Simulation summary

## subsurface O migration toward the (111) surface of Rh, 14.2 oxygen adatoms per square nanometer (8 per cell), all left on the surface but the most weakly bound, which reaches its best buried site no deeper than 2.15 Å from its best site 2.15 to 4.3 Å down
rev-vdW-DF2 + harmonic transition-state theory results
remark: not checked against measurements
log10 k (k in s⁻¹) at 200 °C: -0.6
log10 k (k in s⁻¹) at 300 °C: 1.8
log10 k (k in s⁻¹) at 400 °C: 3.5

## outward diffusion of F at the Mo(111) surface, 1.9 F atoms/nm², from its most stable site 2.15 to 4.3 Å deep to that up to 2.15 Å deep
RPBE + harmonic transition-state theory on rescaled rev-vdW-DF2 geometries and vibrations results
remark: not checked against measurements
log10 k (k in s⁻¹) at 200 °C: 9.5
log10 k (k in s⁻¹) at 300 °C: 10.1
log10 k (k in s⁻¹) at 400 °C: 10.6

## inward O diffusion at Ru(10-10), adsorbed oxygen at 14.4 atoms per nm² (10 per cell), only the most loosely bound atom leaving the adlayer, from its most favorable surface site to its most favorable site at most 2.15 Å below the surface
rev-vdW-DF2 + harmonic transition-state theory results
remark: not checked against measurements; metastable, as a structure with a displaced host atom lies lower
log10 k (k in s⁻¹) at 200 °C: 3.8
log10 k (k in s⁻¹) at 300 °C: 5.4
log10 k (k in s⁻¹) at 400 °C: 6.6